Crystal & Case & Functional & Remark & Result \\
\hline
H-terminated Si(110) except at the reaction site & reaction Ge2H6(g) → Ge2H5* + H* (dissociative adsorption) at two top atoms that surface each other across a trough (bare Si and bare Si), 1.25 nm² cell & transition-state theory on rev-vdW-DF2//r2SCAN+rVV10 & r2SCAN+rVV10 missed its lab check on barriers; a barrierless path may exist & lg(r/s⁻¹) per free surface site, gas → TS, 1 Torr, 400 °C 4.3; lg(r/s⁻¹) per free surface site, gas → TS, 1 Torr, 600 °C 3.7; lg(r/s⁻¹) per free surface site, gas → TS, 1 Torr, 800 °C 3.3; lg(r/s⁻¹) per free surface site, gas → TS, 1 Torr, 1000 °C 3.1 \\
α-cristobalite SiO2(101) with 4.9 NH2 per nm² & reaction N-H* + SiCl4 → N-SiCl3* + HCl (first ligand exchange), 1.63 nm² cell & transition-state theory on rev-vdW-DF2//r2SCAN+rVV10 & r2SCAN+rVV10 missed its lab check on barriers; the surface is metastable, as it has a lower form & log_10 r for barrier crossing from the gas phase (r in s⁻¹ per unoccupied site, p = 1 Torr, T = 100 °C) 1.5; log_10 r for barrier crossing from the gas phase (r in s⁻¹ per unoccupied site, p = 1 Torr, T = 200 °C) 1.3; log_10 r for barrier crossing from the gas phase (r in s⁻¹ per unoccupied site, p = 1 Torr, T = 300 °C) 1.2; log_10 r for barrier crossing from the gas phase (r in s⁻¹ per unoccupied site, p = 1 Torr, T = 400 °C) 1.2; log10(k/s⁻¹) from the adsorbed state at 100 °C 9.5; log10(k/s⁻¹) from the adsorbed state at 200 °C 10.2 \\